DFT results

[RPBE//rev-vdW-DF2] Ir(MeCp)(chd) adsorbed on Ir(211) precovered with 7.7 NH per nm², 1.82 nm² cell, chd: 1,3-cyclohexadiene (remark: the same calculation in rev-vdW-DF2 missed its lab check on clean surfaces; an adsorbate's ring lies on the surface, and has nearly left its metal; an adsorbed state may be short-lived; it binds differently on the clean surface): E_ads − E_ads(clean surface), positive if weaker = 3.27 eV
[optB88-vdW//rev-vdW-DF2] HI adsorbed on Cl-precovered Ru(0001) with 6.9 Cl atoms per nm², cell cross-section 1.02 nm^2 (remark: the same calculation in rev-vdW-DF2 missed its lab check on clean surfaces; an adsorbed state may be short-lived): E_ads − E_ads(clean surface), positive if weaker = 0.46 eV